DFT (LDA) predicts that a (0001) film of Cu (about 13 Å thick, with Rh for the outermost Cu) has a mean density of states in a window of roughly ±0.2 eV centred on EF of 0.962 states/eV per atom. DFT-PBEsol gives the (100) surface of BaRhAgAs2 in I-4m2 (6.7 Å film) a mean density of states in a window of roughly ±0.2 eV centred on EF of 0.456 states/eV per atom. DFT (r2SCAN) predicts that the (11-20) surface plane of TaHfN₂ in P-6m2 (thickness t = 7.5 Å) has a mean density of states in a window of roughly ±0.2 eV centred on EF of 0.462 states/eV per atom. DFT (r2SCAN) gives PtHfSi₂ in Pmc2₁ a mean density of states in a window of roughly ±0.2 eV centred on EF of 0.457 states/eV per atom. DFT-PBEsol predicts that the (10-10) surface plane of Fe₂Mn in P-3m1 (thickness t = 10.2 Å) has a mean density of states in a window of roughly ±0.2 eV centred on EF of 1.188 states/eV per atom, a spin polarisation of the electronic states near the Fermi level of 33.50 % and a highest spin moment of any atom of 3.024 μB. DFT (r2SCAN) gives the (001) surface of C49 HfSi2 in Cmcm (9.1 Å film) (remark: doubtful) a mean density of states in a window of roughly ±0.2 eV centred on EF of 0.269 states/eV per atom. PW91 gives the (001) surface plane of rocksalt InAs (thickness t = 8.5 Å) a mean density of states in a window of roughly ±0.2 eV centred on EF of 0.678 states/eV per atom. DFT-PBE predicts that the (10-10) surface plane of Cu₂AgNi in P-3m1 (thickness t = 9.2 Å) has a mean density of states in a window of roughly ±0.2 eV centred on EF of 0.658 states/eV per atom. DFT (r2SCAN) predicts that TiMo3C2N2 in P-3m1 has a mean density of states in a window of roughly ±0.2 eV centred on EF of 0.311 states/eV per atom. LDA (VWN) predicts that a thin film exposing the (001) face of TlNa (about 8 Å thick, with silver in place of the outermost sodium) has a mean density of states in a window of roughly ±0.2 eV centred on EF of 0.709 states/eV per atom. DFT (LDA) predicts that the (11-20) surface plane of SmNaS₂ in R-3m (thickness t = 4.0 Å) has a mean density of states in a window of roughly ±0.2 eV centred on EF of 2.570 states/eV per atom, a spin polarisation of the electronic states near the Fermi level of 100 % and a highest spin moment of any atom of 5.202 μB. DFT (LDA) gives the (11-20) surface plane of Sn₂K₂CTe in P3m1 (thickness t = 3.8 Å) a mean density of states in a window of roughly ±0.2 eV centred on EF of 0.602 states/eV per atom. DFT-PBEsol predicts that a thin film exposing the (11-20) face of AlNi (film thickness ~8 Å, {110}-oriented with respect to the parent cubic axes, Ga in place of the outermost Al) has a mean density of states in a window of roughly ±0.2 eV centred on EF of 0.585 states/eV per atom. DFT (LDA) gives a thin film exposing the (101) face of PtPd (~11 Å thick ({111} of the parent cubic lattice)) a mean density of states in a window of roughly ±0.2 eV centred on EF of 1.998 states/eV per atom. DFT-PBEsol gives the (110) surface plane of rocksalt TiN (thickness t = 13.5 Å) a mean density of states in a window of roughly ±0.2 eV centred on EF of 0.431 states/eV per atom. DFT-PBEsol gives MoHfN₂ in P-6m2 a mean density of states in a window of roughly ±0.2 eV centred on EF of 0.284 states/eV per atom, an avg. Fermi velocity vF of 2.371 10⁵ m/s, an arithmetic mean of the Voigt and Reuss shear moduli of 196.0 GPa, an E_Hill of 486.9 GPa, a C11 of 551.4 GPa and a C12 of 183.3 GPa. DFT (r2SCAN) gives the (10-10) surface of alpha-Ta2C in P-3m1 (5.4 Å film) a mean density of states in a window of roughly ±0.2 eV centred on EF of 0.891 states/eV per atom. PBE+D3(BJ) predicts that the (11-20) surface of Ga2CO in P3m1 (8.3 Å film) (remark: doubtful) has a mean density of states in a window of roughly ±0.2 eV centred on EF of 0.116 states/eV per atom. DFT (r2SCAN) gives the (001) surface of B20 PtAl in P213 (7.3 Å film) a mean density of states in a window of roughly ±0.2 eV centred on EF of 0.293 states/eV per atom. DFT-PBEsol predicts that the (110) surface of NiCuAl2 in P4/mmm (4.1 Å film) has a mean density of states in a window of roughly ±0.2 eV centred on EF of 0.351 states/eV per atom. DFT (LDA) gives the (110) surface plane of ZnMn in Pm-3m (thickness t = 8.5 Å) (remark: not the ground state) a mean density of states in a window of roughly ±0.2 eV centred on EF of 1.030 states/eV per atom, a spin polarisation of the electronic states near the Fermi level of -61.15 % and a highest spin moment of any atom of 3.089 μB. PBE+D4 predicts that a two-dimensional crystal of In₂Te₃ in R-3m (1-layer) has a mean density of states in a window of roughly ±0.2 eV centred on EF of 0.397 states/eV per atom. DFT-PBE gives the (010) surface plane of ZrHfN₂ in C2/m (thickness t = 4.8 Å) a mean density of states in a window of roughly ±0.2 eV centred on EF of 0.653 states/eV per atom. DFT-PBEsol gives a thin film exposing the (110) face of CoSi₂ (about 8 Å thick, with copper in place of the outermost silicon) a mean density of states in a window of roughly ±0.2 eV centred on EF of 0.735 states/eV per atom, a spin polarisation of the electronic states near the Fermi level of -10.29 % and a highest spin moment of any atom of 0.415 μB.